Task: estimate the r2SCAN+rVV10 result for InSb3Te6 in R-3m.
Answer: D_calc 6.38 g/cm³, ΔE vs. competing phases 0 meV atom⁻¹, cohesive energy per atom 2.81 eV per atom and electronic density of states at the Fermi level N(EF) 0.02 per eV per atom

Q: What does rev-vdW-DF2 give for CuSbTe in C2/m?
A: The D_calc is 6.21 g/cm³, the ΔE vs. competing phases is 120 meV atom⁻¹ and the electronic density of states at the Fermi level N(EF) is 0.16 per eV per atom.

Q: What does the study of adsorption in HSE06+D4 (starting from r2SCAN's structures) give for a (010)-oriented monocalcium aluminate surface in P21/m (remark: at this coverage)?
A: The adsorption energy ΔE_H calculated with HSE06+D4 is 1.676 eV.

Q: What does DFT-r2SCAN give for the lanthanum cobalt germanide LaCo2Ge2 in I4/mmm?
A: The maximum local magnetic moment is 1.16 μ_B, the magnetization is 0.00 T, the absolute DOS spin polarization at EF is 0.00 % and the energy by which FM order is favored over the best competing order is -26 meV per magnetic atom.